Simulation summary

TiAg$_{3}$ in P6$_{3}$/mmc (biaxially strained by -1% in the (0001) plane) was studied in EAM (force field), where its lowest q = 0 optical phonon frequency ν$_{opt}$ (minus sign if imaginary) equals 71.77 cm^-1.
GeSi$_{2}$ in P-3m1 (at 1.5 GPa) was studied in WC, where its calculated direct gap E$_{g}$,dir equals 1.181 eV.
CuCd$_{2}$InSe$_{4}$ in Cm (biaxially strained by -1% in the (010) plane) was studied in DFT-PBEsol, where its strain energy per atom equals 1.324 meV/atom and its average in-plane stress (tensile positive) equals -0.801 GPa.
B$_{7}$NP$_{6}$ in I-4m2 (-1.2% uniaxial deformation along [001]) was studied in DFT-r2SCAN, where its lowest q = 0 optical phonon frequency ν$_{opt}$ (minus sign if imaginary) equals -112.6 cm^-1.
Within optPBE-vdW, LiCaBO$_{3}$ in P-1 (remark: doubtful: it includes the strain energy of another functional's geometry) is found to have an E$_{form}$ of -2.87 eV atom⁻¹.
Within WC, MnTe in F-43m (lattice parameters set to MgTe values) (remark: doubtful: the gap is so narrow that the bands may be crossed or inverted) is found to have a calculated band gap E$_{g}$ of 0.05 eV. Experiment gives MnTe (zincblende, F-43m) a band gap of 3.18 eV (film, 10 K).
TlVF$_{6}$ in R-3m was studied in WC, where its calculated band gap E$_{g}$ equals 2.85 eV.
Sc$_{3}$CuO$_{6}$ in P-1 was studied in DFT-PBEsol, where its Debye temperature from elastic constants equals 636.9 K.
Ca$_{3}$BAsO$_{3}$ in P6$_{3}$/mmc was studied in PET-OMAD-S+D3(BJ) (machine-learned potential) (remark: without LO-TO splitting), where its highest Γ-point phonon frequency equals 1301 cm^-1.
Within DFT (LDA), Mg3AuZn2 in P4/mmm (remark: doubtful: it includes the strain energy of another functional's geometry) is found to have an E$_{form}$ of -0.26 eV atom⁻¹.
Ca$_{10}$CuAg in I4/mmm (biaxially strained by -2.4% in the (110) plane) was studied in DFT-HSE06, where its N(E) within ~0.4 eV of E$_{F}$ equals 0.790 states/eV per atom, its strain energy per atom equals 6.034 meV/atom and its average in-plane stress (tensile positive) equals -1.042 GPa.
Within DFT-r2SCAN, CeCoSi$_{3}$ in Fmm2 is found to have a N(E) within ~0.4 eV of E$_{F}$ of 1.207 states/eV per atom and a largest normal-mode wavenumber at the simulation cell's Brillouin-zone center of 407.6 cm^-1.